Relaxed structures from a DFT study of Ge on Hf's site near the interface of amorphous HfO2 on amorphous SiO2

They can include metastable forms and reference structures, such as a clean host or a free molecule. Learned potentials proposed many of the starting structures, and made any amorphous part.

A periodic cell (GeHf79O300Si70, charge -1, net moment 1 μB), relaxed in HSE06:
450
Lattice="11 11 0 -11 11 0 0 0 24.3671" pbc="T T T"
O 5.2 10.316 0.039
O -4.001 14.647 0.019
Ge 3.543 11.36 0.139
Si -3.02 13.352 0.14
O 6.974 14.647 0.084
Hf -3.049 18.368 0.127
Hf -3.016 7.321 0.157
Hf -7.755 10.743 0.245
Si 7.99 13.382 0.208
O 0.739 8.872 0.462
O 1.139 14.337 0.537
O 0.785 19.645 0.468
O 1.172 3.285 0.57
Hf -6.699 7.603 0.891
Hf 4.242 7.57 0.902
O -3.945 12.219 0.913
O 7.064 12.254 0.984
O -1.715 13.812 1.028
O -1.698 2.823 1.089
Hf -0.408 4.666 1.147
O 1.875 11.381 1.063
Hf -0.462 15.662 1.117
O -4.808 8.032 1.235
O 6.195 8.03 1.198
Hf -0.226 21.249 1.226
Hf 0.018 10.546 1.307
O -9.479 11.263 1.298
O -2.054 8.615 1.422
O -1.995 19.722 1.378
O -2.308 5.77 1.464
Hf -3.672 10.056 1.498
Hf 7.259 10.106 1.497
O -2.337 16.835 1.457
O 4.073 11.932 1.827
O -7.636 9.258 1.86
O -1.895 11.099 1.94
O -7.055 11.842 1.87
O 9.118 11.156 1.991
Hf 2.303 13.206 2.039
O 3.236 9.004 2.149
Hf -8.759 13.136 2.068
O 0.618 5.94 2.281
O 0.628 16.881 2.277
O -6.764 14.291 2.444
O 3.398 6.55 2.46
O 3.449 17.697 2.479
O 4.208 14.396 2.589
Hf -5.313 12.894 2.673
O 0.234 12.384 2.751
Hf 5.704 12.979 2.765
O 0.263 9.194 2.929
O -5.183 10.76 2.895
O 5.825 10.806 2.95
O -3.602 13.967 2.934
O 0.197 20.081 2.929
O 0.276 1.724 3.024
Hf -1.717 12.865 3.032
O 7.428 14.032 3.008
Hf -1.71 1.912 3.099
O -1.13 4.154 3.247
Hf -3.043 4.997 3.235
Hf 1.775 7.732 3.22
O -1.192 15.129 3.174
Hf -3.15 15.936 3.176
Hf 1.633 18.614 3.218
O -3.404 9.192 3.346
O 7.552 9.169 3.303
O 1.845 3.693 3.368
Hf -1.568 8.368 3.394
O 1.521 14.475 3.403
Hf -1.672 19.277 3.408
Hf 3.713 10.428 3.45
Hf -7.319 10.451 3.492
Hf 3.886 4.939 3.61
O -4.972 5.533 3.637
O -5.071 16.423 3.62
Hf 4.056 16.129 3.71
O -8.438 12.04 3.933
O 2.587 12.041 3.852
Hf 0.442 5.091 4.292
O -2.616 6.725 4.315
O -2.799 11.62 4.318
O 8.205 11.606 4.347
Hf 0.376 15.985 4.302
O -2.692 17.659 4.262
O -0.049 7.179 4.406
O -0.088 18.099 4.408
O -8.269 8.763 4.465
O 2.672 8.818 4.647
O -5.601 12.663 4.628
O 2.196 16.978 4.587
O 2.225 6.043 4.651
O 5.425 12.717 4.687
Hf -4.347 10.158 4.829
Hf 6.671 10.124 4.854
Hf 1.132 2.023 4.995
Hf 1.173 12.991 4.969
O -0.957 13.332 5.096
O -1.006 2.323 5.2
O -6.346 10.187 5.199
O 4.676 10.179 5.178
O -1.645 9.149 5.321
O 3.891 14.9 5.335
O -1.706 20.066 5.305
O -3.313 4.476 5.45
O -4.847 8.227 5.439
O 6.161 8.201 5.44
O -7.075 14.901 5.369
O -3.346 15.415 5.391
O 4.501 6.325 5.629
O 0.322 11.193 5.633
Hf -4.469 17.238 5.599
O 4.52 17.309 5.559
Hf -4.401 6.29 5.659
O -10.699 11.205 5.682
O 1.281 3.904 5.782
O 1.277 14.882 5.808
O -0.783 5.341 5.998
Hf -1.768 11.339 6.031
O -0.819 16.294 5.994
Hf -6.872 8.385 6.128
Hf 9.203 11.397 6.081
Hf -1.134 7.339 6.196
Hf 4.135 8.385 6.157
Hf -1.166 18.295 6.223
Hf -6.518 13.196 6.333
Hf 4.473 13.226 6.364
Hf -1.915 14.619 6.521
Hf -1.864 3.659 6.564
Hf 2.786 5.192 6.591
O -8.541 12.663 6.622
O 2.447 12.652 6.599
Hf 2.746 16.157 6.579
O -3.674 10.67 6.666
O 7.316 10.69 6.69
O -2.965 17.754 7.024
O -2.92 6.825 7.058
O -2.586 12.832 7.118
O 0.458 19.06 7.128
O 0.483 8.065 7.155
Hf 0.87 10.097 7.168
O 8.382 12.881 7.162
Hf 0.833 21.103 7.217
O -8.22 9.715 7.349
O 2.801 9.722 7.387
O 3.146 18.027 7.418
O 3.202 7.027 7.521
O -6.087 11.554 7.531
O 4.902 11.581 7.545
O -5.061 13.874 7.601
O 5.929 13.911 7.613
O -1.14 10.348 7.735
O 9.822 10.348 7.753
O -5.913 8.739 7.89
O 5.101 8.771 7.916
O 3.433 14.694 7.942
O 0.047 3.077 8.011
O 3.438 3.706 7.962
O 1.27 5.543 8.032
O 0.043 14.042 8.018
O 1.256 16.521 8.012
O -5.159 5.79 8.107
O -5.182 16.753 8.143
Hf -4.197 11.976 8.213
Hf 6.783 12.002 8.236
O -2.165 15.267 8.426
Hf 1.862 2.264 8.501
O -2.152 4.293 8.465
Hf 1.848 13.246 8.5
O 0.938 11.447 8.66
O -10.088 11.472 8.684
Hf 1.684 7.441 8.816
Hf 1.683 18.43 8.773
Hf -3.19 6.047 8.939
Hf -6.959 10.346 8.939
Hf -3.212 17.023 8.929
Hf 4.043 10.342 8.964
Hf -0.147 4.658 9.242
Hf 5.134 15.026 9.245
Hf -0.17 15.632 9.216
O -1.201 17.507 9.224
O -1.203 6.509 9.304
Hf -6.074 7.377 9.343
Hf 4.906 7.365 9.331
Hf -5.871 15.007 9.251
O -7.648 12.279 9.507
O 3.346 12.282 9.517
O 0.431 8.954 9.629
O -4.882 10.44 9.577
O 6.118 10.47 9.595
O -2.552 12.107 9.627
O 8.45 12.128 9.647
O 0.435 19.947 9.586
O -7.798 8.488 9.655
O 3.198 8.502 9.691
Hf -0.854 10.789 9.709
Hf 10.119 10.812 9.728
O -4.047 7.601 9.824
O 6.946 7.602 9.792
O 3.811 16.795 9.925
O 3.818 5.792 9.977
O -5.017 13.195 10.062
O 5.983 13.219 10.056
O -4.089 4.627 10.183
O -4.076 15.596 10.182
O 1.41 3.561 10.284
O 1.406 14.556 10.286
O 1.087 6.288 10.515
O 1.081 17.275 10.466
O 9.081 9.279 10.647
Hf -3.006 13.879 10.586
Hf 7.99 13.906 10.59
O -1.925 9.286 10.655
O -1.148 3.705 10.884
Hf -0.581 7.687 10.927
O -1.149 14.699 10.874
Hf -0.592 18.666 10.869
Hf -3.929 9.364 10.989
Hf 7.069 9.354 10.975
O -6.988 14.638 11.028
O 4.002 14.652 11.014
O -0.151 0.921 11.135
O -0.143 11.942 11.098
O -5.863 8.339 11.298
O 5.141 8.347 11.287
O -7.082 10.588 11.255
O 3.904 10.591 11.279
Hf -6.783 12.67 11.396
Hf 4.194 12.679 11.393
Hf 2.603 16.085 11.426
Hf 2.617 5.074 11.466
O -2.05 17.625 11.837
Hf 0.291 2.636 11.881
Hf 0.293 13.636 11.895
O -2.003 6.665 11.962
Si -6.816 9.309 12.2
Si 4.196 9.306 12.21
O -3.669 10.88 12.187
O 7.345 10.871 12.179
O -8.617 12.9 12.344
O 2.381 12.901 12.366
O 7.86 13.416 12.445
O -3.118 13.412 12.451
O 0.369 7.947 12.606
O 0.353 18.802 12.566
O -5.551 12.573 12.918
O 5.435 12.563 12.896
O 1.031 4.368 12.972
O 3.49 5.895 13.047
O -3.738 8.223 13.007
O 7.266 8.193 12.954
O -8.1 8.717 12.978
O 2.955 8.694 13.043
Si 6.992 12.175 13.046
O 0.99 15.369 13.006
O 3.495 16.921 12.986
Si -3.993 12.184 13.066
Si -2.626 18.008 13.268
Si -2.587 7.098 13.374
O -5.807 9.74 13.427
O 5.225 9.731 13.423
O 0.321 1.954 13.77
Si -9.164 12.445 13.834
O 0.327 12.925 13.781
Si 1.841 12.415 13.852
O 1.93 10.838 13.976
O -9.087 10.87 13.961
Si 0.07 7.642 14.148
Si 6.187 8.656 14.133
O -3.325 16.794 14.063
Si 0.038 18.575 14.118
O -3.261 5.913 14.231
Si -4.839 8.688 14.165
O -1.352 4.177 14.267
O -1.528 7.858 14.343
Si -8.75 9.366 14.329
O -1.57 18.729 14.266
Si 0.243 4.582 14.418
Si 4.344 6.037 14.4
O -5.649 7.329 14.439
O 5.394 7.292 14.403
Si 2.318 9.356 14.394
O -1.358 15.187 14.423
Si 4.319 17.06 14.358
Si 0.245 15.572 14.48
O 0.415 6.163 14.647
O -3.555 11.918 14.599
O 7.39 11.921 14.59
O -5.952 15.591 14.643
O 5.086 15.644 14.585
O 0.434 17.15 14.732
O 2.811 13.079 14.937
O -8.218 13.151 14.911
O 0.914 19.675 14.895
O 1.008 8.64 14.986
Si -2.568 4.785 15.17
Si -2.661 15.812 15.176
O -3.947 9.401 15.312
O 7.072 9.367 15.281
O -7.67 9.325 15.519
O 3.394 9.364 15.597
O 3.428 17.279 15.711
O -3.767 3.855 15.766
O 0.716 3.916 15.811
O 3.554 6.333 15.801
Si -3.278 10.851 15.755
Si 7.608 10.852 15.753
O -3.801 14.804 15.769
O 0.752 14.878 15.848
Si -5.418 14.87 15.999
Si 5.615 14.948 15.953
O -1.709 10.905 16.194
O 4.99 13.482 16.242
O 9.142 10.961 16.276
O -6.085 13.416 16.3
O -1.799 5.417 16.441
Si -7.647 12.993 16.409
Si 3.463 12.989 16.406
O -2.13 16.7 16.417
O 0.396 12.41 16.846
O 0.239 1.495 16.853
O -7.991 11.515 16.933
Si -7.647 9.954 17
O 6.723 11.228 17.044
O 3.267 11.525 17.027
Si 0.86 2.991 17.121
Si 3.382 9.933 17.106
O -4.018 11.27 17.119
Si 0.966 13.927 17.13
Si 4.325 6.214 17.231
O 5.033 15.844 17.192
Si 4.113 17.188 17.181
O -5.949 15.757 17.261
O 2.459 2.93 17.385
O 5.582 7.216 17.423
Si -0.918 11.632 17.422
O 2.566 13.924 17.376
O -5.849 7.388 17.488
O -6.17 9.916 17.537
Si 9.942 11.729 17.461
O 4.771 9.652 17.822
Si -2.14 5.763 17.973
O -3.55 6.48 17.991
O -8.586 9.072 17.962
O 2.327 9.125 18.021
Si -2.053 16.767 18.02
Si 6.154 10.316 18.227
Si -4.803 10.359 18.171
O -1.764 12.779 18.215
O 9.092 12.888 18.241
O 2.983 17.43 18.315
O 3.264 6.597 18.378
O 0.118 3.527 18.468
Si -4.632 7.487 18.545
O -4.027 8.983 18.528
O 0.253 14.422 18.5
O -0.708 17.537 18.462
O -1.018 6.733 18.561
O 7.083 9.04 18.576
O -0.578 10.54 18.569
O 10.302 10.646 18.604
O -2.196 15.29 18.623
Si 6.511 7.526 18.711
O -3.246 17.557 18.694
O -2.314 4.417 18.834
Si -1.244 14.08 19.036
Si 2.596 18.858 19.023
Si -1.349 3.164 19.083
Si 2.587 7.907 19.076
O -5.067 11.208 19.498
O 5.964 11.232 19.52
O 1.197 7.426 19.646
O 1.219 18.652 19.775
Si -0.356 7.265 19.925
Si -0.322 18.251 19.856
O -5.065 7.06 20.048
O 5.777 7.246 20.116
O -7.305 8.342 20.124
Si 9.856 10.222 20.102
Si -1.068 10.278 20.099
O -1.141 19.615 20.169
O 3.5 8.429 20.316
O -2.604 10.726 20.313
O -0.971 8.694 20.365
O 8.389 10.759 20.512
Si -3.979 11.486 20.643
O -1.369 2.893 20.693
Si 6.974 11.501 20.734
O -3.774 13.072 20.727
O -1.324 13.903 20.652
O 7.174 13.087 20.828
O -0.589 6.176 21.1
Si -6.24 7.546 21.053
O -0.18 11.16 21.116
O -0.591 17.203 21.067
O -0.081 21.904 21.12
Si 4.612 7.617 21.172
Si -2.65 13.843 21.587
Si -2.681 2.863 21.654
O 3.953 17.302 21.683
O 3.897 6.295 21.76
O -3.255 4.319 22.031
O -4.608 10.972 22.022
O -3.215 15.302 21.957
O 6.241 11.007 22.076
O -5.567 8.508 22.18
O 5.326 8.543 22.312
O 0.979 18.521 22.535
O 0.979 1.863 22.596
O 1.621 10.119 22.642
Si -10.581 11.327 22.586
Si 0.522 11.333 22.565
O 1.256 12.819 22.603
O -5.814 15.207 22.591
Si -0.414 17.624 22.626
Si -0.384 6.579 22.666
O 0.97 7.473 22.656
O 2.512 15.232 22.713
O 5.136 15.21 22.67
O 2.587 4.097 22.791
Si 3.876 5.124 22.895
O -9.286 10.278 22.925
Si 3.845 16.18 22.852
Si -4.887 9.741 22.992
O -2.479 13.037 22.998
O -1.669 7.396 23.142
Si 6.015 9.784 23.079
O 8.529 13.062 23.065
Si -4.335 15.599 23.097
O -1.641 18.505 23.131
Si -4.381 4.603 23.173
Si 1.936 2.809 23.527
Si 1.601 8.707 23.494
Si 1.983 13.933 23.52
O -4.222 17.127 23.515
Si 1.589 19.654 23.464
O -4.326 6.125 23.613
O -0.276 5.313 23.682
O -0.293 16.388 23.67
O -7.833 8.595 23.808
O -3.549 9.329 23.811
O 7.415 9.395 23.813
O 10.4 10.981 23.754
O -0.446 11.199 23.828
O 3.127 8.386 23.863
O -5.837 10.284 24.191
O -7.964 12.795 24.16
O 4.012 5.805 24.339
O 3.261 13.248 24.299
O 3.879 16.932 24.269

A periodic cell (GeHf79O300Si70, charge -2), relaxed in HSE06:
450
Lattice="11 11 0 -11 11 0 0 0 24.3671" pbc="T T T"
O -4.033 14.594 0.022
O 7.07 14.687 0.006
Si 8.088 13.416 0.134
Hf -2.985 7.343 0.156
Hf -7.647 10.817 0.211
Si -2.986 13.358 0.169
Hf -3.124 18.379 0.179
O 0.742 8.97 0.433
O 1.028 14.418 0.464
O 1.263 3.326 0.585
O 0.906 19.841 0.727
O 7.156 12.241 0.766
Hf 4.177 7.498 0.948
Hf -6.666 7.664 0.891
O -3.858 12.213 0.98
O -1.649 2.834 1.088
O -1.712 13.855 1.065
Hf -0.474 15.722 1.139
Hf -0.368 4.662 1.175
O 6.091 8.037 1.198
O -4.761 8.058 1.236
O -9.276 11.407 1.314
O -2.045 8.605 1.45
Hf 0.178 10.589 1.431
O -2.126 19.696 1.45
O -2.286 5.808 1.49
Hf -3.586 10.067 1.544
Hf 7.259 10.169 1.462
O -2.372 16.839 1.491
Hf -0.095 21.585 1.519
O 2.087 11.239 1.616
O 4.314 12.325 1.616
O -7.496 9.369 1.823
O -6.906 11.931 1.844
Hf 2.349 13.289 1.918
O -1.785 11.094 1.992
O 9.013 11.159 2.025
Hf -8.587 13.225 2.05
O 0.631 16.979 2.249
O 0.642 5.884 2.345
O 3.181 8.827 2.355
O 3.354 6.435 2.495
O 3.43 17.804 2.461
O -6.765 14.35 2.572
O 4.234 14.575 2.624
Hf -5.255 12.921 2.728
O 5.809 10.995 2.823
O 0.286 12.51 2.805
O 0.284 9.092 2.95
Hf 3.69 10.666 2.863
O -5.111 10.783 2.931
O 7.373 14.091 2.943
O 0.101 1.286 2.981
Hf -1.681 12.893 3.042
Hf 5.634 13.147 3.003
O -3.574 14.029 2.981
O 0.119 20.219 3.043
Hf -1.782 1.916 3.128
Hf -3.064 5.042 3.231
O -1.159 15.19 3.195
Hf -3.087 15.98 3.241
Hf 1.556 18.714 3.165
O -1.191 4.133 3.253
O 1.571 14.604 3.313
O 1.494 3.432 3.389
Hf 1.732 7.639 3.363
Hf -1.544 8.306 3.403
O -3.347 9.197 3.403
O 7.441 9.304 3.373
Hf -1.768 19.406 3.437
Hf -7.25 10.49 3.477
O -4.989 16.558 3.628
Hf 4.066 5.063 3.741
O -4.984 5.59 3.662
Hf 4.007 16.253 3.728
O 2.849 12.296 3.817
O -8.399 12.07 3.882
O -2.776 11.636 4.325
Hf 0.422 16.055 4.281
O -2.697 17.768 4.321
Hf 0.404 4.963 4.354
O -2.643 6.714 4.377
O -0.115 7.035 4.421
O -8.258 8.83 4.401
O 8.096 11.696 4.356
O -0.123 18.161 4.364
O 2.188 17.086 4.593
O 2.214 5.9 4.673
O 4.373 10.012 4.731
O -5.571 12.66 4.662
Hf 6.405 10.299 4.8
Hf -4.326 10.161 4.861
O 5.503 12.593 4.883
Hf 1.261 13.053 4.866
Hf 1.125 1.939 4.968
O 2.144 8.614 5.089
O -0.94 13.374 5.084
O -1.004 2.321 5.161
O -6.328 10.199 5.212
O -1.468 9.107 5.315
O 3.933 14.922 5.331
O -1.681 20.144 5.35
O 0.354 11.246 5.417
O -7.075 14.865 5.391
O -3.328 15.498 5.415
O -3.355 4.443 5.46
O -4.85 8.227 5.454
O 6.099 8.314 5.462
O 4.507 6.331 5.551
O 4.496 17.342 5.576
Hf -4.427 17.386 5.626
Hf -4.432 6.278 5.685
O -10.723 11.167 5.692
O 1.294 3.811 5.836
O 1.3 14.93 5.753
Hf 9.154 11.286 6.029
Hf -1.689 11.382 5.999
O -0.798 16.335 5.981
O -0.802 5.251 6.065
Hf -6.892 8.401 6.123
Hf 4.05 8.411 6.089
Hf -1.173 7.256 6.214
Hf -1.15 18.331 6.196
Hf -6.519 13.171 6.363
Hf 4.388 13.254 6.451
Hf -1.882 14.642 6.494
Hf -1.925 3.584 6.57
Hf 2.765 5.133 6.612
Hf 1.008 9.805 6.614
O 7.244 10.655 6.636
O -8.548 12.593 6.612
O 2.403 12.701 6.606
Hf 2.755 16.141 6.614
O -3.599 10.654 6.668
O -2.941 17.83 7.05
O -2.947 6.794 7.082
O -2.544 12.841 7.099
O 8.374 12.797 7.141
O 0.469 19.068 7.123
O 0.43 7.922 7.23
Hf 0.818 21.109 7.245
O 2.861 9.697 7.282
O -8.228 9.702 7.366
O 3.185 6.979 7.495
O -6.048 11.53 7.534
O 4.877 11.519 7.472
O 3.171 18.024 7.454
O -1.048 10.241 7.581
O -5.035 13.851 7.603
O 5.919 13.861 7.674
O 9.797 10.34 7.763
O -5.909 8.739 7.881
O 5.069 8.731 7.864
O 3.448 14.713 7.945
O 0.008 3.014 8.036
O 3.459 3.643 7.959
O 0.05 14.039 7.976
O 1.244 16.556 8.003
O 1.29 5.45 8.079
O -5.169 5.768 8.105
O -5.174 16.745 8.112
Hf -4.14 11.95 8.2
Hf 6.761 11.948 8.19
O 1.072 11.124 8.271
O -2.144 15.275 8.399
Hf 1.848 2.241 8.48
O -2.199 4.22 8.484
Hf 1.67 12.98 8.581
O -10.107 11.465 8.718
Hf 1.689 7.372 8.835
Hf 1.691 18.451 8.777
Hf -6.938 10.339 8.94
Hf 3.999 10.315 8.912
Hf -3.199 17.01 8.919
Hf -3.211 5.995 8.955
Hf -0.178 4.597 9.246
Hf -5.845 14.981 9.231
Hf -0.14 15.629 9.185
O -1.225 6.444 9.325
Hf 4.901 7.349 9.283
Hf -6.069 7.374 9.332
Hf 5.099 15.005 9.265
O -1.208 17.481 9.272
Hf -0.645 10.639 9.462
O -7.65 12.26 9.495
O 3.353 12.252 9.492
O 3.19 8.493 9.649
O -4.848 10.422 9.564
O 6.079 10.433 9.561
O -2.502 12.07 9.601
O 8.412 12.096 9.633
O 0.423 19.952 9.578
O -7.782 8.491 9.672
O 0.474 8.879 9.71
Hf 10.084 10.802 9.731
O -4.038 7.575 9.82
O 6.935 7.574 9.787
O 3.787 5.79 9.948
O 3.836 16.788 9.945
O -5.004 13.168 10.053
O 5.959 13.184 10.097
O -4.114 4.602 10.205
O -4.059 15.569 10.154
O 1.403 3.515 10.284
O 1.435 14.627 10.266
O 0.3 12.169 10.379
O 1.071 6.247 10.541
Hf -2.986 13.83 10.538
O 1.102 17.314 10.477
O -1.873 9.286 10.579
O 9.055 9.253 10.63
Hf 7.969 13.877 10.57
O -1.134 14.647 10.835
O -1.158 3.666 10.893
Hf -0.599 7.642 10.94
Hf -3.865 9.359 10.945
Hf -0.588 18.67 10.876
Hf 7.041 9.333 10.95
O -6.974 14.624 10.999
O 4.001 14.628 11.034
O -0.199 0.882 11.17
O -7.06 10.587 11.245
O -5.829 8.345 11.292
O 5.132 8.317 11.272
O 3.891 10.564 11.279
Hf 2.611 5.04 11.441
Hf 4.248 12.643 11.371
Hf -6.765 12.66 11.38
Hf 2.611 16.081 11.405
Hf 0.341 13.592 11.759
Hf 0.287 2.598 11.877
O -1.995 17.616 11.911
O -2.019 6.65 12.002
O 7.317 10.854 12.148
Si -6.784 9.311 12.191
Si 4.191 9.276 12.197
O -3.645 10.842 12.189
O -8.604 12.875 12.341
O 2.405 12.862 12.307
O -3.065 13.359 12.408
O 7.857 13.393 12.433
O 0.339 7.981 12.614
O 0.355 18.916 12.565
O 1.007 4.353 12.948
O 5.437 12.535 12.93
O -5.516 12.57 12.895
O 3.491 5.85 13.026
O -3.73 8.233 13.021
O 7.278 8.19 12.964
O 2.969 8.624 13.035
O -8.061 8.719 12.988
Si -3.963 12.161 13.044
Si 7 12.151 13.039
O 0.966 15.262 12.961
O 3.45 16.919 13.001
Si -2.594 18.039 13.319
Si -2.598 7.103 13.408
O 5.218 9.708 13.413
O -5.799 9.764 13.429
O 0.269 12.694 13.555
O 0.336 1.936 13.773
Si -9.149 12.429 13.832
Si 1.828 12.35 13.757
O 2.039 10.795 13.954
O -9.082 10.854 13.988
Si 6.181 8.639 14.13
Si 0.063 18.604 14.103
Si 0.059 7.652 14.152
Si -4.846 8.697 14.16
O -3.297 16.853 14.155
O -1.375 4.176 14.261
O -3.281 5.925 14.265
Si -8.702 9.356 14.347
O -1.387 15.155 14.349
O -1.538 18.782 14.307
Si 0.224 4.583 14.386
Si 4.34 6.015 14.376
O -5.669 7.343 14.415
O 5.384 7.274 14.386
O -1.535 7.864 14.377
Si 2.357 9.302 14.387
Si 0.21 15.551 14.405
Si 4.299 17.074 14.353
O 0.404 6.163 14.618
O -3.522 11.909 14.583
O 7.468 11.874 14.564
O -5.932 15.583 14.634
O 5.076 15.663 14.573
O 0.429 17.127 14.608
O -8.195 13.142 14.9
O 2.681 13.119 14.877
O 0.989 19.623 14.931
O 1.02 8.636 14.987
Si -2.586 4.777 15.175
Si -2.627 15.795 15.188
O 7.058 9.345 15.292
O -3.974 9.402 15.33
O -7.625 9.349 15.547
O 3.427 9.294 15.597
O 3.43 17.294 15.722
O -3.791 3.841 15.76
O 0.72 3.916 15.767
O 3.528 6.306 15.766
Si 7.63 10.823 15.752
Si -3.324 10.858 15.77
O -3.786 14.817 15.792
O 0.695 14.859 15.781
Si 5.587 14.946 15.934
Si -5.406 14.891 16.005
O 4.91 13.491 16.175
O -1.782 10.884 16.299
O 9.151 10.893 16.333
Si 3.379 12.999 16.326
O -6.087 13.448 16.322
O -1.802 5.41 16.438
Si -7.644 13.007 16.406
O -1.971 16.585 16.436
O 0.236 1.499 16.823
O 0.315 12.431 16.829
O -7.985 11.533 16.943
O 3.168 11.519 16.902
Si -7.668 9.967 17.032
O 6.715 11.257 17.002
Si 0.85 2.999 17.079
Si 3.36 9.941 17.074
O -4.148 11.32 17.072
Si 0.904 13.941 17.088
Si 4.287 6.234 17.204
O 5.034 15.843 17.188
Si 4.14 17.208 17.181
O 2.505 13.924 17.329
O -5.924 15.809 17.251
O 2.446 2.947 17.366
O 5.481 7.307 17.41
O -5.802 7.399 17.451
Si -0.963 11.655 17.478
Si 9.961 11.724 17.471
O -6.241 9.909 17.689
O 4.73 9.77 17.846
Si -2.124 5.774 17.97
O -3.491 6.565 17.994
O -8.64 9.076 17.962
O 2.318 9.121 17.994
Si -2.027 16.776 18.03
Si -4.84 10.411 18.19
Si 6.14 10.386 18.213
O -1.813 12.818 18.249
O 9.076 12.894 18.192
O 3.204 6.574 18.345
O 3.029 17.467 18.331
O 0.089 3.558 18.402
Si -4.604 7.547 18.525
O -4.017 9.052 18.503
O 0.2 14.468 18.451
O -3.275 17.621 18.495
O -0.71 17.56 18.524
O -0.961 6.673 18.588
O 7.039 9.089 18.565
O -0.539 10.62 18.649
Si 6.48 7.57 18.658
O 10.398 10.735 18.675
O -2.231 15.348 18.735
O -2.364 4.415 18.796
Si -1.37 3.18 19.02
Si 2.611 18.886 19.04
Si 2.587 7.911 19.054
Si -1.267 14.116 19.063
O -5.046 11.281 19.513
O 5.99 11.328 19.489
O 1.207 7.481 19.678
O 1.259 18.641 19.829
Si -0.339 7.263 19.95
Si -0.295 18.289 19.903
O -5.044 7.125 20.026
O 5.82 7.227 20.088
O -7.283 8.402 20.118
Si -1.062 10.283 20.158
Si 9.897 10.277 20.15
O -1.095 19.669 20.175
O 3.55 8.421 20.258
O -1.003 8.686 20.342
O -2.6 10.74 20.313
O 8.407 10.797 20.459
O -1.35 2.924 20.623
Si -3.95 11.53 20.655
Si 6.997 11.523 20.719
O -1.282 13.919 20.679
O -3.726 13.11 20.755
O 7.186 13.105 20.866
Si -6.211 7.609 21.045
O -0.532 6.197 21.149
Si 4.643 7.607 21.137
O -0.569 17.281 21.136
O 10.869 10.926 21.271
O -0.232 11.109 21.259
Si -2.64 2.923 21.605
Si -2.598 13.86 21.63
O 3.917 6.294 21.726
O 3.987 17.364 21.671
O -3.257 4.372 21.946
O 6.28 10.943 22.024
O -4.565 11.015 22.036
O -3.174 15.311 22.012
O -5.519 8.557 22.174
O 5.321 8.525 22.293
O 1.211 12.964 22.435
O 0.986 1.909 22.64
Si 0.616 11.427 22.609
O -5.804 15.199 22.562
O 2.585 4.125 22.725
Si -0.314 6.647 22.705
O 1.008 7.582 22.651
O 1.728 10.225 22.663
Si -10.596 11.385 22.718
O 2.493 15.344 22.681
O 5.139 15.263 22.678
Si -0.475 17.724 22.696
O 0.875 18.677 22.717
Si 3.851 16.249 22.846
Si 3.887 5.124 22.86
Si -4.812 9.769 22.997
O -9.285 10.354 23.027
O -2.425 13.036 23.032
O 8.692 13.166 23.003
Si -4.35 4.648 23.123
Si 5.993 9.765 23.078
Si -4.339 15.58 23.119
O -1.75 18.55 23.148
O -1.624 7.437 23.156
Si 1.877 14.045 23.441
Si 1.985 2.85 23.519
Si 1.659 8.811 23.506
O -4.289 6.166 23.574
O -4.264 17.096 23.568
Si 1.569 19.764 23.642
O -0.196 5.394 23.743
O -0.342 16.473 23.705
O -7.824 8.651 23.824
O -3.477 9.359 23.815
O 7.382 9.369 23.823
O 3.147 8.393 23.927
O 10.459 11.092 23.959
O -0.171 11.422 24.002
Ge 4.863 12.383 24.111
O -7.856 12.876 24.108
O -5.753 10.313 24.193
O 3.986 5.765 24.322
O 5.167 10.422 24.326
O 3.034 13.286 24.266
O 3.9 16.993 24.263
